Computed values

According to DFT (r2SCAN), amorphous Hf0.6Sc0.4O1.8 on GaN (remark: a learned potential made the glass) has an insulator density of 7.008 g/cm^3 and a high-frequency dielectric constant of the insulator of 4.088.
At the DFT (r2SCAN) level, a SiGe3 channel with an a-Hf0.7Ga0.3O1.85 dielectric (remark: a learned potential made the glass; this method failed its lab check) shows an insulator density of 7.637 g/cm^3 and a high-frequency dielectric constant of the insulator of 3.803.
At the DFT (r2SCAN) level, amorphous Ta0.8Nd0.2O2.3 on GaN (remark: a learned potential made the glass) shows an insulator density of 7.244 g/cm^3 and a high-frequency dielectric constant of the insulator of 4.042.
At the DFT (r2SCAN) level, a 4H-SiC channel with an a-AlGaO3 dielectric (remark: a learned potential made the glass) shows an insulator density of 3.887 g/cm^3 and a high-frequency dielectric constant of the insulator of 2.937.
According to DFT (r2SCAN), a 4H-SiC channel with an a-Si0.9La0.1O1.42N0.35 dielectric (remark: a learned potential made the glass) has an insulator density of 2.779 g/cm^3 and a high-frequency dielectric constant of the insulator of 2.592.
According to DFT (r2SCAN), amorphous Ge0.7B0.3O1.85 on Si (remark: a learned potential made the glass; this method failed its lab check) has an insulator density of 3.093 g/cm^3 and a high-frequency dielectric constant of the insulator of 2.364.
According to DFT (r2SCAN), a Si channel with an a-GeSiO4 dielectric (remark: a learned potential made the glass; this method failed its lab check) has an insulator density of 2.996 g/cm^3 and a high-frequency dielectric constant of the insulator of 2.359.
According to DFT (r2SCAN), a GaP channel with an a-Ga2O3 dielectric (remark: a learned potential made the glass; this method failed its lab check) has an insulator density of 4.987 g/cm^3 and a high-frequency dielectric constant of the insulator of 3.396.
At the DFT (r2SCAN) level, a 4H-SiC channel with an a-Y0.8Mg0.2O1.4 dielectric (remark: a learned potential made the glass) shows an insulator density of 4.769 g/cm^3 and a high-frequency dielectric constant of the insulator of 3.716.
At the DFT (r2SCAN) level, amorphous Mg0.6P0.4O1.6 on monolayer WS2 (remark: a learned potential made the glass; this method failed its lab check) shows an insulator density of 2.549 g/cm^3 and a high-frequency dielectric constant of the insulator of 2.292.
At the DFT (r2SCAN) level, a 4H-SiC channel with an a-NdScO3 dielectric (remark: a learned potential made the glass) shows an insulator density of 5.392 g/cm^3 and a high-frequency dielectric constant of the insulator of 4.164.
At the DFT (r2SCAN) level, amorphous La0.7Sc0.3O1.5 on 4H-SiC (remark: a learned potential made the glass) shows an insulator density of 5.447 g/cm^3 and a high-frequency dielectric constant of the insulator of 4.137.